First-principles data

Task: estimate the MACE-MPA-0 (machine-learned potential) result for orthorhombic SrAuAl [Pnma].
Answer: volume per atom 24 Å³/atom

Task: estimate the MACE-MPA-0 (machine-learned potential) result for orthorhombic Cu2CdHfS4 [Fmm2].
Answer: volume per atom 22 Å³/atom